Simulation summary

## amorphous SiO2 with 4.1 OH per nm², reaction O-H* + Hf(MeCp)2Me(OMe) → O-Hf(MeCp)2(OMe)* + CH4 (Hf(MeCp)2Me(OMe) = methoxo(methyl)bis(methylcyclopentadienyl)hafnium) at a full inhibitor layer of butylphosphonic acid (bound by BuPO3H2 + OH* → PC4H10O3* + H2O; 3.4 per nm²), 1.45 nm² cell, gas at 10 Pa
transition-state theory on optB88-vdW//r2SCAN+rVV10 results
remark: not checked against measurements; from a constrained structure, not a true saddle; one patch of a glass that a learned potential made; the final products' energy is unknown; the slab has a lower form; with estimated vibrations
log10 of the net rate per site in s⁻¹, ignoring competing reactions (150 °C): -44.1
log10 of the net rate per site in s⁻¹, ignoring competing reactions (250 °C): -36.4
log10 of the net rate per site in s⁻¹, ignoring competing reactions (350 °C): -31.1